First-principles data

With transition-state theory on optB88-vdW//r²SCAN+rVV10, we obtain for the reaction O-H* + HfCp(NMe2)3 → O-Hf(C5H5)(NMe2)2* + HNMe2 (HfCp(NMe2)3 = (cyclopentadienyl)tris(dimethylamido)hafnium) on methyl-terminated amorphous SiO2 with residual OH (2.8 Si-CH3 and 1.4 OH per nm²), a model of SiOCH (1.45 nm² supercell, gas pressure 10 Pa) (remark: r2SCAN+rVV10 missed its lab check on sticking probabilities; one patch of a glass that a learned potential made; the slab may have a lower form) a log10 of net reaction events per site per second at 150 °C, disregarding competing reactions of 4.1, a log10 of net reaction events per site per second at 250 °C, disregarding competing reactions of 4.1, a log10 of net reaction events per site per second at 350 °C, disregarding competing reactions of 4.0 and a log10 of net reaction events per site per second at 450 °C, disregarding competing reactions of 3.8.